## FeAl (P4/mmm), (110) surface, ending in FeAl over FeAl
r²SCAN results
on-site magnetic moment μ of the outermost Fe atoms: 2.62 Bohr magnetons

## CaLaFe2O6 (Pmn21), (010) surface plane, top layer 2 O, then Ca
r²SCAN results
on-site magnetic moment μ of the outermost Fe atoms: 2.94 Bohr magnetons

## double perovskite La2ZnRhO6, (010) surface plane, top layer 2 O, then La
r²SCAN results
on-site magnetic moment μ of the outermost Rh atoms: 0.50 Bohr magnetons

## DyCoSn (Pnma), (101) surface plane, top layer DySn, then Dy
r²SCAN results
remark: 4f moments left out
on-site magnetic moment μ of the outermost Co atoms: 1.64 Bohr magnetons

## MnRhSi (Pnma), (100) surface plane, top layer Mn, then Rh
r²SCAN results
on-site magnetic moment μ of the outermost Mn atoms: 3.98 Bohr magnetons

## Cr2C (Pnnm), (101) surface, ending in Cr over C
r²SCAN results
on-site magnetic moment μ of the outermost Cr atoms: 2.48 Bohr magnetons

## BiCuF6 (R-3), (01-12) surface plane, top layer F, then 2 F
r²SCAN results
on-site magnetic moment μ of the outermost Cu atoms: 1.19 Bohr magnetons

## RbGd2CuSe4 (Cmcm), (100) surface, ending in RbGd2CuSe4 over RbGd2CuSe4
r²SCAN+rVV10 results
on-site magnetic moment μ of the outermost Gd atoms: 6.98 Bohr magnetons

## pyrite-type MnSe2, (100) surface plane, top layer Se, then Mn
r²SCAN results
on-site magnetic moment μ of the outermost Mn atoms: 4.30 Bohr magnetons

## cubic RbMnCl3, (100) surface plane, top layer half a layer of RbCl, then MnCl2
r²SCAN+U results
on-site magnetic moment μ of the outermost Mn atoms: 4.38 Bohr magnetons

## W(PO4)F (C2/c), (11-1) surface plane, top layer O, then P
r²SCAN+U results
on-site magnetic moment μ of the outermost W atoms: 0.87 Bohr magnetons

## Zr6FeTe2 (P-62m), (10-10) surface plane, top layer Zr, then Te
r²SCAN results
on-site magnetic moment μ of the outermost Fe atoms: 1.48 Bohr magnetons